Simulation summary

Sc4Pt3Sn (R-3m, #166); DFT-r2SCAN; plasma energy 3.97 eV; root-mean-square Fermi velocity 4.43 ×10⁵ m/s; resistivity–mean free path product (ρλ) 14.6 ×10⁻¹⁶ Ω m²; minimum plasma energy ħω_p 3.37 eV; ωp,max 4.24 eV; ρ0λ along the best axis 13.0 ×10⁻¹⁶ Ω m²
TaFe3 (Fm-3m, #225); DFT-r2SCAN; plasma energy 5.34 eV; root-mean-square Fermi velocity 4.95 ×10⁵ m/s; resistivity–mean free path product (ρλ) 8.95 ×10⁻¹⁶ Ω m²; spin polarization P of the electric current 34 %
La2Pd6As (C2/m); DFT-r2SCAN; plasma energy 2.92 eV; root-mean-square Fermi velocity 2.91 ×10⁵ m/s; resistivity–mean free path product (ρλ) 19.2 ×10⁻¹⁶ Ω m²; minimum plasma energy ħω_p 2.64 eV; ωp,max 3.20 eV; ρ0λ along the best axis 15.2 ×10⁻¹⁶ Ω m²
Pd3Cu (Pm-3m, #221); DFT-r2SCAN; plasma energy 6.67 eV; root-mean-square Fermi velocity 4.67 ×10⁵ m/s; resistivity–mean free path product (ρλ) 6.32 ×10⁻¹⁶ Ω m²
NiHg (Pm-3m); DFT-r2SCAN; plasma energy 6.09 eV; root-mean-square Fermi velocity 6.08 ×10⁵ m/s; resistivity–mean free path product (ρλ) 8.20 ×10⁻¹⁶ Ω m²
Ta2NbIr (Fm-3m, #225); DFT-r2SCAN; plasma energy 3.30 eV; root-mean-square Fermi velocity 5.20 ×10⁵ m/s; resistivity–mean free path product (ρλ) 25.2 ×10⁻¹⁶ Ω m²
Sc6C2NSe3 (C2/m, #12); DFT-r2SCAN; plasma energy 3.01 eV; root-mean-square Fermi velocity 4.96 ×10⁵ m/s; resistivity–mean free path product (ρλ) 28.0 ×10⁻¹⁶ Ω m²; minimum plasma energy ħω_p 2.40 eV; ωp,max 3.30 eV; ρ0λ along the best axis 24.0 ×10⁻¹⁶ Ω m²
Hf3Zr3CoAs2 (P-62m, #189); DFT-r2SCAN; plasma energy 3.38 eV; root-mean-square Fermi velocity 3.57 ×10⁵ m/s; resistivity–mean free path product (ρλ) 15.8 ×10⁻¹⁶ Ω m²; minimum plasma energy ħω_p 1.99 eV; ωp,max 5.13 eV; ρ0λ along the best axis 7.06 ×10⁻¹⁶ Ω m²
Zr3SnCN (P-3m1, #164); DFT-r2SCAN; plasma energy 3.34 eV; root-mean-square Fermi velocity 5.77 ×10⁵ m/s; resistivity–mean free path product (ρλ) 26.8 ×10⁻¹⁶ Ω m²; minimum plasma energy ħω_p 1.95 eV; ωp,max 3.86 eV; ρ0λ along the best axis 20.3 ×10⁻¹⁶ Ω m²
SrSc4Ag5 (P4/mmm, #123); DFT-r2SCAN; plasma energy 4.06 eV; root-mean-square Fermi velocity 4.44 ×10⁵ m/s; resistivity–mean free path product (ρλ) 14.0 ×10⁻¹⁶ Ω m²; minimum plasma energy ħω_p 2.61 eV; ωp,max 4.62 eV; ρ0λ along the best axis 11.1 ×10⁻¹⁶ Ω m²
Ti2Mo6Al (C2/m, #12); DFT-r2SCAN; plasma energy 3.04 eV; root-mean-square Fermi velocity 2.96 ×10⁵ m/s; resistivity–mean free path product (ρλ) 16.8 ×10⁻¹⁶ Ω m²; minimum plasma energy ħω_p 2.84 eV; ωp,max 3.23 eV; ρ0λ along the best axis 14.9 ×10⁻¹⁶ Ω m²
Mg3AgIn2 (P4/mmm, #123); DFT-r2SCAN; plasma energy 8.05 eV; root-mean-square Fermi velocity 12.2 ×10⁵ m/s; resistivity–mean free path product (ρλ) 9.90 ×10⁻¹⁶ Ω m²; minimum plasma energy ħω_p 7.76 eV; ωp,max 8.19 eV; ρ0λ along the best axis 9.82 ×10⁻¹⁶ Ω m²
Sc3CoNi2 (Cmmm, #65); DFT-r2SCAN; plasma energy 5.22 eV; root-mean-square Fermi velocity 5.78 ×10⁵ m/s; resistivity–mean free path product (ρλ) 10.8 ×10⁻¹⁶ Ω m²; minimum plasma energy ħω_p 5.04 eV; ωp,max 5.37 eV; ρ0λ along the best axis 10.1 ×10⁻¹⁶ Ω m²
Sr3Cu9Ga2 (Immm, #71); DFT-r2SCAN; plasma energy 4.21 eV; root-mean-square Fermi velocity 5.64 ×10⁵ m/s; resistivity–mean free path product (ρλ) 16.8 ×10⁻¹⁶ Ω m²; minimum plasma energy ħω_p 2.38 eV; ωp,max 4.88 eV; ρ0λ along the best axis 13.0 ×10⁻¹⁶ Ω m²
Hf4AlN2 (Cmcm, #63); DFT-r2SCAN; plasma energy 3.36 eV; root-mean-square Fermi velocity 4.31 ×10⁵ m/s; resistivity–mean free path product (ρλ) 19.6 ×10⁻¹⁶ Ω m²; minimum plasma energy ħω_p 2.30 eV; ωp,max 4.64 eV; ρ0λ along the best axis 11.1 ×10⁻¹⁶ Ω m²
CuAg5 (C2/m, #12); DFT-r2SCAN; plasma energy 8.62 eV; root-mean-square Fermi velocity 13.3 ×10⁵ m/s; resistivity–mean free path product (ρλ) 9.05 ×10⁻¹⁶ Ω m²; minimum plasma energy ħω_p 8.45 eV; ωp,max 8.80 eV; ρ0λ along the best axis 8.83 ×10⁻¹⁶ Ω m²
TiAgAuZn (F-43m); DFT-r2SCAN; plasma energy 3.77 eV; root-mean-square Fermi velocity 4.38 ×10⁵ m/s; resistivity–mean free path product (ρλ) 15.6 ×10⁻¹⁶ Ω m²
Heusler YPd2Pb (Fm-3m, #225); DFT-r2SCAN; plasma energy 5.16 eV; root-mean-square Fermi velocity 6.66 ×10⁵ m/s; resistivity–mean free path product (ρλ) 13.2 ×10⁻¹⁶ Ω m²
HfTi2Ge (Cmcm, #63); DFT-r2SCAN; plasma energy 3.35 eV; root-mean-square Fermi velocity 3.28 ×10⁵ m/s; resistivity–mean free path product (ρλ) 15.8 ×10⁻¹⁶ Ω m²; minimum plasma energy ħω_p 1.93 eV; ωp,max 4.05 eV; ρ0λ along the best axis 10.8 ×10⁻¹⁶ Ω m²
LaSnGe (Cmcm, #63); DFT-r2SCAN; plasma energy 4.01 eV; root-mean-square Fermi velocity 6.03 ×10⁵ m/s; resistivity–mean free path product (ρλ) 20.7 ×10⁻¹⁶ Ω m²; minimum plasma energy ħω_p 1.42 eV; ωp,max 5.34 eV; ρ0λ along the best axis 12.0 ×10⁻¹⁶ Ω m²
Y8Ni2Pd (C2/m); DFT-r2SCAN; plasma energy 2.28 eV; root-mean-square Fermi velocity 2.24 ×10⁵ m/s; resistivity–mean free path product (ρλ) 22.8 ×10⁻¹⁶ Ω m²; minimum plasma energy ħω_p 1.86 eV; ωp,max 2.86 eV; ρ0λ along the best axis 14.9 ×10⁻¹⁶ Ω m²
Mg2Pt9Sn (P4/mmm, #123); DFT-r2SCAN; plasma energy 4.24 eV; root-mean-square Fermi velocity 3.80 ×10⁵ m/s; resistivity–mean free path product (ρλ) 11.3 ×10⁻¹⁶ Ω m²; minimum plasma energy ħω_p 3.32 eV; ωp,max 4.63 eV; ρ0λ along the best axis 9.40 ×10⁻¹⁶ Ω m²
Zr2Nb4Ga3C3 (C2/c, #15); DFT-r2SCAN; plasma energy 2.65 eV; root-mean-square Fermi velocity 3.56 ×10⁵ m/s; resistivity–mean free path product (ρλ) 27.9 ×10⁻¹⁶ Ω m²; minimum plasma energy ħω_p 1.78 eV; ωp,max 3.09 eV; ρ0λ along the best axis 21.6 ×10⁻¹⁶ Ω m²
Ca2Au5Ga3 (P-4m2, #115); DFT-r2SCAN; plasma energy 5.00 eV; root-mean-square Fermi velocity 7.49 ×10⁵ m/s; resistivity–mean free path product (ρλ) 16.6 ×10⁻¹⁶ Ω m²; minimum plasma energy ħω_p 3.39 eV; ωp,max 5.64 eV; ρ0λ along the best axis 13.2 ×10⁻¹⁶ Ω m²
Ti2WPt (P4/mmm); DFT-r2SCAN; plasma energy 4.85 eV; root-mean-square Fermi velocity 4.69 ×10⁵ m/s; resistivity–mean free path product (ρλ) 11.1 ×10⁻¹⁶ Ω m²; minimum plasma energy ħω_p 3.16 eV; ωp,max 5.50 eV; ρ0λ along the best axis 8.81 ×10⁻¹⁶ Ω m²
Gd4C2Br3 (Pnma, #62); DFT-r2SCAN; plasma energy 1.93 eV; root-mean-square Fermi velocity 4.06 ×10⁵ m/s; resistivity–mean free path product (ρλ) 59.8 ×10⁻¹⁶ Ω m²; minimum plasma energy ħω_p 0.06 eV; ωp,max 2.52 eV; ρ0λ along the best axis 35.4 ×10⁻¹⁶ Ω m²
Ag4ZnGa4 (I4/mmm); DFT-r2SCAN; plasma energy 6.45 eV; root-mean-square Fermi velocity 9.57 ×10⁵ m/s; resistivity–mean free path product (ρλ) 12.4 ×10⁻¹⁶ Ω m²; minimum plasma energy ħω_p 5.68 eV; ωp,max 7.77 eV; ρ0λ along the best axis 9.44 ×10⁻¹⁶ Ω m²
W6Mn7 (R-3m, #166); DFT-r2SCAN; plasma energy 1.68 eV; root-mean-square Fermi velocity 1.45 ×10⁵ m/s; resistivity–mean free path product (ρλ) 27.5 ×10⁻¹⁶ Ω m²; minimum plasma energy ħω_p 1.63 eV; ωp,max 1.78 eV; ρ0λ along the best axis 24.9 ×10⁻¹⁶ Ω m²
YCrOTe2 (C2/m, #12); DFT-r2SCAN; plasma energy 1.94 eV; root-mean-square Fermi velocity 3.66 ×10⁵ m/s; resistivity–mean free path product (ρλ) 51.3 ×10⁻¹⁶ Ω m²; minimum plasma energy ħω_p 1.40 eV; ωp,max 2.37 eV; ρ0λ along the best axis 38.1 ×10⁻¹⁶ Ω m²
CaFeIrSi2 (I-4m2); DFT-r2SCAN; plasma energy 2.30 eV; root-mean-square Fermi velocity 2.96 ×10⁵ m/s; resistivity–mean free path product (ρλ) 29.5 ×10⁻¹⁶ Ω m²; minimum plasma energy ħω_p 1.80 eV; ωp,max 2.52 eV; ρ0λ along the best axis 24.9 ×10⁻¹⁶ Ω m²
Hf4ZrN4 (I4/m); DFT-r2SCAN; plasma energy 4.47 eV; root-mean-square Fermi velocity 4.93 ×10⁵ m/s; resistivity–mean free path product (ρλ) 13.3 ×10⁻¹⁶ Ω m²; minimum plasma energy ħω_p 4.08 eV; ωp,max 4.66 eV; ρ0λ along the best axis 12.4 ×10⁻¹⁶ Ω m²
Ca3Ni6PtB2 (R-3m, #166); DFT-r2SCAN; plasma energy 2.18 eV; root-mean-square Fermi velocity 3.71 ×10⁵ m/s; resistivity–mean free path product (ρλ) 41.5 ×10⁻¹⁶ Ω m²; minimum plasma energy ħω_p 1.81 eV; ωp,max 2.78 eV; ρ0λ along the best axis 27.6 ×10⁻¹⁶ Ω m²